Simulation summary

r2SCAN-D4//ωB97X-D3(BJ) run on dissociative electron capture by gaseous CF₂BrI to give CF₂Br + I⁻ (remark: not checked against measurements) finished: thermochemical threshold energy at 0 K = -1.07 eV
ωB97M-V//ωB97X-D3(BJ) run on gas-phase DEA pathway of CrO₂(OH)₂ with CrO₂(OH)⁻ as the ionic fragment and OH as the neutral fragment (remark: not checked against measurements; unsure, as CCSD(T) disagrees; the double hybrid and the other functionals disagree) finished: thermochemical threshold energy at 0 K = 0.40 eV
PBE0-D3(BJ)//ωB97X-D3(BJ) run on dissociative electron ionisation of isolated Ni(N₂) (products: Ni, N₂⁺, 2 e⁻) (remark: not checked against measurements) finished: thermochemical threshold energy at 0 K = 16.03 eV
ωB97M-V//ωB97X-D3(BJ) run on gas-phase dissociative ionization e⁻ + In(vinyl) → In⁺ + C2H3 + 2 e⁻ (remark: not checked against measurements) finished: thermochemical threshold energy at 0 K = 8.34 eV
PBE0-D3(BJ)//ωB97X-D3(BJ) run on gas-phase dissociative ionization e⁻ + RhCp(CO)(py) → Rh(CO)(py) + Cp⁺ + 2 e⁻, py: pyridine (remark: not checked against measurements; an electronic state is unsure) finished: thermochemical threshold energy at 0 K = 11.20 eV
r2SCAN-D4//ωB97X-D3(BJ) run on electron-induced loss of a singly charged hydrogen cation from gas-phase IrH₃ leaving neutral IrH₂ and 2 free electrons (remark: not checked against measurements) finished: thermochemical threshold energy at 0 K = 16.81 eV
ωB97M-V//ωB97X-D3(BJ) run on dissociative ionization of gaseous In(NH₂) by electron impact yielding In⁺ + NH₂ + 2 e⁻ (remark: not checked against measurements) finished: thermochemical threshold energy at 0 K = 8.81 eV
PBE0-D3(BJ)//ωB97X-D3(BJ) run on gas-phase dissociative ionization e⁻ + SnH2(NHMe2) → SnH2⁺ (as loosely held pieces) + HNMe2 + 2 e⁻ (remark: not checked against measurements) finished: thermochemical threshold energy at 0 K = 8.82 eV
ωB97M-V//ωB97X-D3(BJ) run on gas-phase dissociative electron attachment e⁻ + iPrOH → (CH3)2COH + H⁻, parent molecule: isopropanol (remark: not checked against measurements) finished: thermochemical threshold energy at 0 K = 3.18 eV
ωB97M-V//ωB97X-D3(BJ) run on reaction NbI(g) + e⁻ → Nb⁺(g) + I⁻(g) + e⁻ (remark: not checked against measurements; an atom's spin-orbit lowering may be too small) finished: thermochemical threshold energy at 0 K = 6.76 eV
CCSD(T)//ωB97X-D3(BJ) run on the gas-phase dissociative ionization e⁻ + YOBr → YBr + O⁺ + 2 e⁻ (remark: not checked against measurements) finished: thermochemical threshold energy at 0 K = 20.10 eV
B2GP-PLYP-D3(BJ)//ωB97X-D3(BJ) run on dissociative electron capture by gaseous Mo(CF₃)F₅ to give Mo(CF₃)F₄ + F⁻ (remark: not checked against measurements) finished: thermochemical threshold energy at 0 K = 0.13 eV
ωB97M-V//ωB97X-D3(BJ) run on gas-phase dissociative ionization e⁻ + AlCl(OMe) → Al(OMe)⁺ + Cl + 2 e⁻ (remark: not checked against measurements) finished: thermochemical threshold energy at 0 K = 11.65 eV
ωB97M-V//ωB97X-D3(BJ) run on the gas-phase ion-pair formation e⁻ + ZnMeCl → ZnCl⁻ + CH3⁺ + e⁻ (remark: not checked against measurements) finished: thermochemical threshold energy at 0 K = 10.81 eV
PBE0-D3(BJ)//ωB97X-D3(BJ) run on the gas-phase dissociative ionization e⁻ + SnCl3(OPh) → SnCl2(OPh)⁺ (rearranged) + Cl + 2 e⁻ (remark: not checked against measurements) finished: thermochemical threshold energy at 0 K = 10.80 eV
PBE0-D3(BJ)//ωB97X-D3(BJ) run on gas-phase dissociative ionization e⁻ + Hf(NMe2)2(NEtMe) → Hf(NMe2)2⁺ + NEtMe + 2 e⁻ (remark: not checked against measurements) finished: thermochemical threshold energy at 0 K = 9.34 eV